1. NiAgCu4Al2 (space group R3m), neutral Al-on-Ni antisite, 32-atom cell, from the pure elements: r2SCAN energy of formation 0.32 eV
2. ordered SnS1.5Se0.25Te0.25 (space group Cm), V_S (q = 0) defect (site 4 of 4), 24-atom cell, from the pure elements: HSE06 energy of formation 1.40 eV
3. ordered PbS0.6Se0.2Te0.2 (space group Imm2), V_S (q = 0) defect (site 3 of 3), 30-atom cell, from the pure elements: r2SCAN energy of formation 2.53 eV
4. ordered Ta0.4375Nb0.5625 (space group Pm-3m), V_Ta (q = 0) defect (site 1 of 3), 32-atom cell, Nb-rich: HSE06 (remark: doubtful: it includes the strain energy of another functional's geometry) energy of formation 2.36 eV
5. ordered MgIn0.8Ga0.2 (space group P4/mmm), V_Ga (q = 0) defect, 40-atom cell, from the pure elements: LDA (remark: doubtful: it includes the strain energy of another functional's geometry) energy of formation 0.62 eV
6. Nb3N2 (space group R-3c), H_i (q = 0) defect, 40-atom cell, Nb-rich: r2SCAN energy of formation 0.09 eV
7. Y3PtAl3Ge2 (space group P-62m), neutral Ge vacancy, 27-atom cell, from the pure elements: HSE06 (remark: doubtful: it includes the strain energy of another functional's geometry) energy of formation 2.20 eV
8. Ag5Cu2 (space group C2/m), Ag_Cu (q = 0) defect, 35-atom cell, Cu-rich: GAM (remark: doubtful: it includes the strain energy of another functional's geometry) energy of formation 0.28 eV
9. Sc2Ga5Al (space group Pbam), neutral Sc vacancy, 32-atom cell, from the pure elements: r2SCAN (remark: doubtful) energy of formation 2.21 eV
10. CdHgZn2S4 (space group I-4), neutral Hg vacancy, 32-atom cell, from the pure elements: TPSS (remark: doubtful: it includes the strain energy of another functional's geometry) energy of formation 2.62 eV
11. Ca4ZnSn2 (space group R-3m), H_i (q = 0) defect, 28-atom cell, from the pure elements: PET-OMAD-S (machine-learned potential) energy of formation 0.15 eV
12. Mg4Sn3 (space group Immm), V_Sn (q = 0) defect (next to 9 Mg and 3 Sn), 35-atom cell, Mg-rich: MACE-MPA-0 (machine-learned potential) energy of formation 0.55 eV
13. LaPdGa2Al4 (space group P4/mmm), neutral Ga-on-Al antisite, 32-atom cell, from the pure elements: r2SCAN (remark: doubtful) energy of formation 0.20 eV
14. CuZn2WO6 (space group P1), V_O (q = 0) defect (site 5 of 6), 30-atom cell, from the pure elements: AM05 (remark: doubtful: it includes the strain energy of another functional's geometry) energy of formation 2.76 eV
15. In3AlN3As (space group P3m1), As_In (q = 0) defect (site 2 of 3), 32-atom cell, from the pure elements: r2SCAN energy of formation 2.79 eV
16. Ti3MoAl2 (space group P-3m1), Ti_Mo (q = 0) defect, 54-atom cell, from the pure elements: PET-MAD-S 1.6 (machine-learned potential) energy of formation 0.69 eV